First-principles data

Q: What does r2SCAN give for Ta2NbC3 (No. 164)?
A: The volume is 11 Å³ per atom.

Q: What does MACE-MPA-0 (machine-learned potential) give for Ge2Si2C (Cm)?
A: The volume is 17 Å³ per atom.

Task: estimate the r2SCAN result for GeSi2N4 (No. 6).
Answer: volume 11 Å³ per atom

Task: estimate the PBEsol result for Pt5Al (No. 189).
Answer: volume 15 Å³ per atom

Q: What does r2SCAN+SOC give for TiRuRhZn (F-43m)?
A: The volume is 14 Å³ per atom.

Q: What does r2SCAN give for CrSnO4 (No. 119)?
A: The volume is 12 Å³ per atom.

Q: What does PBEsol give for FeSbTe (No. 14)?
A: The volume is 20 Å³ per atom.

Q: What does r2SCAN give for Zr2Ti3C5 (No. 71)?
A: The volume is 11 Å³ per atom.

Q: What does r2SCAN give for Co4PdNi (No. 156)?
A: The volume is 12 Å³ per atom.

Task: estimate the HSE06 result for Mg2La2Bi2O (I4/mmm).
Answer: volume 24 Å³ per atom

Task: estimate the PET-MAD-S 1.6 (machine-learned potential) result for BeHgS2 (No. 31).
Answer: volume 19 Å³ per atom

Q: What does PBEsol give for Bi3GaO6 (P21/c)?
A: The volume is 14 Å³ per atom.